Computed values

| crystal | symmetry | system | functional | remark | result |
|---|---|---|---|---|---|
| Ti3Cu2O | P4132 | (110) surface | DFT (r2SCAN) | - | adsorption energy of H by r2SCAN -1.11 eV; adsorption energy of CH3 by r2SCAN -0.47 eV; adsorption energy of H less that of CH3 by r2SCAN -0.63 eV |
| ordered Ni2Sn0.5Ge0.5 | Pmn21 | slab: large | DFT (r2SCAN) | −0.71 eV on another face | adsorption energy of H by r2SCAN -0.34 eV |
| PdAu6In | I4/mmm | (114) surface, slab: large | DFT (r2SCAN) | - | adsorption energy of H by r2SCAN -0.02 eV; adsorption energy of O by r2SCAN 1.55 eV; adsorption energy of H less that of O by r2SCAN -1.57 eV |
| GaMo2WSi5 | C2 | (001) facet, slab: large | DFT (r2SCAN) | - | adsorption energy of H by r2SCAN -0.61 eV |
| Pt2RhP6 | Pbca | slab: large | DFT (r2SCAN) | −0.64 eV and −0.60 eV on other faces | adsorption energy of H by r2SCAN -0.88 eV |
| Ga10Zn3GeAs14 | C2 | (11-3) facet, slab: large | DFT (r2SCAN) | - | adsorption energy of H by r2SCAN -0.81 eV; adsorption energy of O by r2SCAN 0.27 eV; adsorption energy of H less that of O by r2SCAN -1.07 eV |
| OsGa3Cu4Te8 | P-4 | (110) facet, slab: large | DFT (r2SCAN) | - | adsorption energy of H by r2SCAN -0.40 eV |
| antiperovskite InCo3N | - | (100) facet | DFT (r2SCAN) | - | adsorption energy of H by r2SCAN -0.36 eV |
| Fe19As10 | P4 | (001) facet, slab: large | DFT (r2SCAN) | - | adsorption energy of H by r2SCAN 0.36 eV; adsorption energy of S by r2SCAN -0.22 eV; adsorption energy of H less that of S by r2SCAN 0.58 eV |
| Cu2TlTe2 | I4/mmm | (001) facet, slab: large | DFT (r2SCAN) | - | adsorption energy of H by r2SCAN 0.84 eV |
| Ga3ZnHf2 | Cmmm | (311) facet, slab: large | DFT (r2SCAN) | - | adsorption energy of H by r2SCAN -0.63 eV |
| ThTb6Se8 | Fm-3m | (100) facet, slab: large | DFT (r2SCAN) | - | adsorption energy of H by r2SCAN -0.41 eV |